{"formula": "GaGeSbO6", "sg": "P42nm, #102", "case": "temperature: 300, bands: hse06, carriers: electrons, doping: 19", "xc": "derived from HSE06 and from r2SCAN's bands fitted to HSE06's (with spin-orbit coupling)", "computed electronic band gap E_g with SOC included [eV]": 3.26}
{"formula": "Sn4Ge4SeS7", "sg": "P21, #4", "xc": "HSE06", "computed electronic band gap E_g with SOC included [eV]": 1.20}
{"formula": "Ag7HgZrTa7O24", "sg": "R3", "xc": "r2SCANh", "computed electronic band gap E_g with SOC included [eV]": 2.96, "ρ [g/cc]": 9.19, "decomposition energy ΔE_d (compound minus competing phases) [meV per atom]": 20}
{"formula": "Ni3Mo5Si6N12F12", "sg": "Pm", "xc": "HSE06", "computed electronic band gap E_g with SOC included [eV]": 1.88}